Calculated properties

- fluorinated (0001)-oriented alpha-phase Al2O3, fluorine areal density 10.2×10¹⁴ cm⁻², reaction Al* + 3 F* + 3 iPrOH(g) → Al vacancy + Al(OiPr)3(g) + 3 HF(g) at a top Al atom (originally bonded to 3 F and 3 O), after surface restructuring, in a cell of 1.37 nm²: ωB97M-V//r2SCAN+rVV10 (remark: r2SCAN+rVV10 missed its lab check on which materials etch; the surface has many rebuilt forms, and lower ones may exist) ΔE_rxn per atom removed (overall reaction) 6.07 eV
- fluorinated monoclinic ZrO2(-111), with 18.0 F per nm², reaction Zr* + 4 F* + NMe3(g) → Zr vacancy + ZrF4(NMe3)(g) at a top Zr atom (originally bonded to 6 F; already out on the surface, 6.4 Å from its lattice site), in a rebuilt form of the surface, 1.33 nm² cell: RPBE//r2SCAN+rVV10 (remark: not checked against measurements; the surface has many rebuilt forms, and lower ones may exist; the surface is metastable, as it has a lower form) ΔE_rxn per atom removed (overall reaction) 0.32 eV
- clean CaO(100), reaction Ca* + 2 HCl(g) + NH3(g) → Ca vacancy holding 2 H + CaCl2(NH3)(g) at a top Ca atom (originally bonded to 5 O), 1.37 nm^2 surface supercell: rev-vdW-DF2//r2SCAN+rVV10 (remark: not checked against measurements) ΔE_rxn per atom removed (overall reaction) -0.79 eV
- bulk InF3 crystal (R-3c), etch reaction InF3(s) + 3 iPrOH(g) → In(OiPr)3(g) + 3 HF(g): HSE06-D3(BJ)//r2SCAN+rVV10 (remark: only r2SCAN+rVV10 has a lab check's verdict) ΔE_rxn per atom removed (overall reaction) 4.07 eV